Formula, Symmetry, Functional, Result
ZnRu3Si2, P4/mmm, r2SCAN, nearest neighbours (Ru–Si) 2.44 Å; nearest neighbours (Ru–Zn) 2.65 Å
MoTaCa2O6, P2_1/c, r²SCAN+U, gap slope with pressure -11.4 meV/GPa; calculated gap slope with log volume 1.98 eV; calculated least direct gap slope with log volume 1.37 eV; log moment slope with log volume 0.15; hydrostatic bulk modulus 174 GPa
Sn3CuCa3, C2/m, r2SCAN, elastic constant (C11) 92.1 GPa; elastic constant (C12) 22.5 GPa; elastic constant (C13) 26.1 GPa; elastic constant (C22) 94.9 GPa; elastic constant (C23) 29.9 GPa; elastic constant (C33) 89.0 GPa
Sn2Ru2La3, Immm, r2SCAN, states at the Fermi level 0.69 per eV per atom